{"compound": "Rb₂SeBr₄", "space_group": "P4/mmm", "method": "r2SCAN+rVV10", "cell volume per atom [Å^3/atom]": 36.8}
{"compound": "MgRh2Si", "space_group": "Fm-3m", "method": "DFT-PBEsol", "cell volume per atom [Å^3/atom]": 13.1}
{"compound": "YF3", "space_group": "P63/m", "system": "temperature: 300", "method": "Boltzmann equation in r2SCAN", "κl,avg (300 K, phonon BTE, r2SCAN) [W/m-K]": 7.29}
{"compound": "Li2FeO3", "space_group": "C2/m", "method": "DFT (r2SCAN)", "maximum on-site magnetic moment [μB]": 2.93, "magnetisation μ0M [T]": 0.00, "lowest energy among non-FM spin configurations, referenced to FM [meV per magnetic atom]": -106}
{"compound": "Rb3BrF2", "space_group": "Immm", "method": "hybrid DFT (HSE06)", "computed band-gap energy [eV]": 5.71}
{"compound": "NiCuZn", "space_group": "Pmm2", "method": "DFT-PBEsol", "300 K nanowire resistivity for a square cross section 8 nm on a side [μΩ-cm]": 12.2}
{"compound": "Cs2KAs", "space_group": "P63/mmc", "method": "r2SCAN+rVV10", "cell volume per atom [Å^3/atom]": 42.9}
{"compound": "wulfenite (lead(II) molybdate)", "method": "rev-vdW-DF2", "net magnetization [μ_B/atom]": 0.00}
{"compound": "K₂BaO₂", "space_group": "P3̄m1", "method": "hybrid DFT (HSE06)", "computed lowest direct bandgap [eV]": 4.17}
{"compound": "Zr₃C", "space_group": "P6₃/mmc", "method": "DFT-PBEsol", "formation energy [eV/atom]": -0.47}
{"compound": "TaWB₃", "space_group": "Cmcm", "method": "DFT-PBEsol", "cell volume per atom [Å^3/atom]": 9.5}
{"compound": "ordered Ta₀.₅Nb₀.₅BO₄", "space_group": "I4̄m2", "method": "DFT (r2SCAN)", "dh [pC/N]": 0.0, "max. piezoelectric shear coefficient d_shear [pC/N]": 0.2, "highest piezoelectric coupling k² for thickness-shear vibration [%]": 0.0}
{"compound": "ErB2C2", "space_group": "P4/mbm", "method": "DFT (r2SCAN)", "formation energy [eV/atom]": -0.55}
{"compound": "SrCa₂C₃S", "space_group": "P2₁", "method": "BEEF-vdW", "cell volume per atom [Å^3/atom]": 18.6}
{"compound": "CsSH (cesium hydrosulfide)", "space_group": "I4/m", "method": "r2SCAN+rVV10", "cell volume per atom [Å^3/atom]": 25.2}
{"compound": "K₂Be₂O₃", "space_group": "I2₁3", "method": "hybrid DFT (HSE06)", "computed lowest direct bandgap [eV]": 4.34}
{"compound": "NiAs-type scandium monotelluride", "method": "DFT (r2SCAN)", "vF (rms) [10⁵ m/s]": 3.72}
{"compound": "RaAcPt₂", "space_group": "P2₁/m", "method": "DFT (r2SCAN)", "formation energy [eV/atom]": -1.00}
{"compound": "Li₃PS₄ (lithium orthothiophosphate)", "space_group": "Cm", "method": "DD-RSH-CAM", "computed band-gap energy [eV]": 4.81}
{"compound": "B2 thorium monotelluride", "method": "r2SCAN, harmonic", "r2SCAN frequency of the lowest optical mode at Γ (negative values denote imaginary frequencies) [cm⁻¹]": 113, "highest zone-centre mode frequency from r²SCAN, neglecting LO–TO splitting [cm⁻¹]": 113, "lowest cell-doubling phonon frequency (r2SCAN, negative if imaginary) [cm⁻¹]": 74, "largest imaginary phonon frequency (r2SCAN, given as negative, 0 if none) [cm⁻¹]": 0, "highest r2SCAN phonon frequency [cm⁻¹]": 128, "centre of gravity of the r²SCAN vibrational density of states [cm⁻¹]": 99}
{"compound": "NaSbTe2", "space_group": "R-3m", "method": "r2SCAN+rVV10", "low-frequency dielectric constant": 65.1}
{"compound": "LiRhF₄", "space_group": "P2/c", "method": "hybrid DFT (HSE06)", "computed band-gap energy [eV]": 3.80}
{"compound": "KAg₃S₂", "space_group": "P3̄m1", "method": "hybrid DFT (HSE06)", "computed lowest direct bandgap [eV]": 3.06, "theoretical density [g/cm^3]": 3.97}
{"compound": "CsKNaBi", "space_group": "F4̄3m", "system": "temperature: 300", "method": "PET-OMAD, anharmonic (SCPH) (on a structure that the potential relaxed and DFT didn't)", "MLIP-based SCPH lowest static phonon frequency of the superlattice at 300 K [cm⁻¹]": 11, "static frequency of the softest cell-doubling mode at 300 K (SCPH, machine-learned potential) [cm⁻¹]": 16, "static-limit frequency of the softest q = 0 optical phonon (if polar) at 300 K from SCPH with a machine-learned force field [cm⁻¹]": 55, "degree of anharmonicity σ at 300 K from SCPH with a machine-learning potential": 0.39, "SCPH phonon free energy at 300 K using a machine learning interatomic potential [meV/atom]": -94.2, "dynamical stabilization temperature (SCPH, machine-learned potential) [K]": 0.0}